Computed values

orthorhombic Ba<sub>6</sub>Au<sub>2</sub>Al (Fmmm), (100) facet, 5.7 Å thick film | PET-OMAD-S (machine-learned potential) | surface energy 0.29 J m⁻²
orthorhombic Nb<sub>14</sub>RuPt (Cmmm), neutral Nb vacancy (V<sub>Nb</sub>) (site 6 of 6), 32-atom cell, chemical potentials of the pure elements | r²SCAN | ΔE<sub>f</sub> 3.18 eV
rhombohedral TiTa<sub>2</sub>NbMo<sub>4</sub> (R-3m), (11-20) facet, 9.0 Å thick film | r2SCAN+SOC | WF 4.60 eV
cubic indium disilicate (Fd-3m), Cu substitutional on Si (Cu<sub>Si</sub>), substituted fraction x = 1/8 | r2SCAN+rVV10 | net spin magnetisation per cell 1 μ_B | maximum local spin moment 0.510 μ_B
rhombohedral GaAl<sub>4</sub>P<sub>2</sub>As<sub>3</sub> (R3m), (11-20) facet, 7.9 Å thick film | DFT-LDA | theoretical E<sub>g</sub>^dir 1.417 eV
KNaPH (P3m1), (11-20) surface, 12.4 Å film | TM | theoretical band-gap energy 0.94 eV
HfRuSb (F-43m), (110) surface, 8.8 Å film | PET-OMat-S (machine-learned potential) | surface energy 1.28 J m⁻²
Mo2S2SeTe (R3m), neutral Te-on-Se antisite, 24-atom cell, from the pure elements | HSE (remark: doubtful: it includes the strain energy of another functional's geometry) | ΔE<sub>f</sub> 0.68 eV